DFT results

| compound | symmetry | system | theory | remark | result |
|---|---|---|---|---|---|
| Be₃TeSe₂ | Cmc2₁ | bands: hse06, direction: fastest, kelvin: 300, field: 100, length: 50 | ensemble Monte Carlo (on r²SCAN's valleys corrected by HSE06) | - | maximum drift velocity of electrons 1.33 10⁷ cm/s; field at which electrons reach 90% of their maximum velocity 240 kV/cm; drift velocity of electrons at 100 kV/cm 0.93 10⁷ cm/s; mean energy of electrons at 100 kV/cm 0.101 eV; mean velocity of electrons over their first 50 nm at 100 kV/cm 0.91 10⁷ cm/s; electron mobility along the field by Monte Carlo 270 cm²/(V s) |
| LiBeP | R3m | bands: hse06, direction: fastest, kelvin: 300, field: 100, length: 50, deformation: 0.79 | ensemble Monte Carlo (on r²SCAN's valleys corrected by HSE06, with an input set by hand) | with an input chosen by hand | maximum drift velocity of electrons 1.66 10⁷ cm/s; field at which electrons reach 90% of their maximum velocity 130 kV/cm; fall of the electrons' velocity between the field of its maximum and twice that field 14 %; drift velocity of electrons at 100 kV/cm 1.38 10⁷ cm/s; mean energy of electrons at 100 kV/cm 0.085 eV; mean velocity of electrons over their first 50 nm at 100 kV/cm 1.32 10⁷ cm/s |
| Be2TeSe | I-42d | bands: hse06, direction: fastest, kelvin: 300, field: 100, length: 50 | ensemble Monte Carlo (on r²SCAN's valleys corrected by HSE06) | - | maximum drift velocity of electrons 1.50 10⁷ cm/s; field at which electrons reach 90% of their maximum velocity 99 kV/cm; fall of the electrons' velocity between the field of its maximum and twice that field 10 %; drift velocity of electrons at 100 kV/cm 1.36 10⁷ cm/s; mean energy of electrons at 100 kV/cm 0.099 eV; mean velocity of electrons over their first 50 nm at 100 kV/cm 1.31 10⁷ cm/s |
| Mg3ZnInAsSe4 | R3m | bands: hse06, direction: fastest, kelvin: 300, field: 100, length: 50 | ensemble Monte Carlo (on r²SCAN's valleys corrected by HSE06) | - | maximum drift velocity of electrons 2.00 10⁷ cm/s; field at which electrons reach 90% of their maximum velocity 30 kV/cm; mean velocity of electrons over their first 50 nm at 100 kV/cm 3.20 10⁷ cm/s; electron mobility along the field by Monte Carlo 840 cm²/(V s) |